{"compound": "BN", "space_group": "F-43m", "system": "O on N's site, charge 0, spin 1/2, about Td symmetry", "method": "PBEsol on HSE06 geometries", "remark": "this charge is never the stable one; may not be the lowest state of this charge; not fully relaxed; the cell is far too small for this state", "spin population summed over all B atoms [electrons]": 0.73, "spin population summed over all N atoms [electrons]": 0.26, "spin population summed over all O atoms [electrons]": 0.02}
{"compound": "alpha-quartz silicon(IV) oxide", "system": "F–B complex (F(i)–B(Si)), charge state -1, total spin 1/2, approximate point group C1", "method": "r²SCAN on HSE06 geometries", "spin population summed over all B atoms [electrons]": 0.00, "spin population summed over all F atoms [electrons]": 0.00, "spin population summed over all O atoms [electrons]": 1.02, "spin population summed over all Si atoms [electrons]": -0.02}
{"compound": "4H-carborundum", "system": "H–B complex (H(i)–B(C)), 4H, k site of the C sublattice, charge state -1 with S = 1/2, near-Cs symmetry", "method": "HSE06", "remark": "this charge is never the stable one", "spin population summed over all B atoms [electrons]": 0.08, "spin population summed over all C atoms [electrons]": 0.26, "spin population summed over all H atoms [electrons]": 0.16, "spin population summed over all Si atoms [electrons]": 0.50}
{"compound": "β-trisilicon tetranitride", "system": "O–B complex (O(N)–B(Si)), charge state -1, total spin 1/2, N site with CN = 3 (avg. N–Si 1.74 Å), point group ≈ C1", "method": "HSE06", "remark": "this charge is never the stable one", "spin population summed over all B atoms [electrons]": 0.49, "spin population summed over all N atoms [electrons]": 0.24, "spin population summed over all O atoms [electrons]": 0.01, "spin population summed over all Si atoms [electrons]": 0.26}
{"compound": "diamond cubic elemental silicon", "space_group": "Fd-3m, cubic", "system": "In–B complex (In(Si)–B(Si)), q = -1, S = 1/2, approximately C_3v symmetry", "method": "r²SCAN on HSE06 geometries", "spin population summed over all B atoms [electrons]": 0.28, "spin population summed over all In atoms [electrons]": 0.10, "spin population summed over all Si atoms [electrons]": 0.62}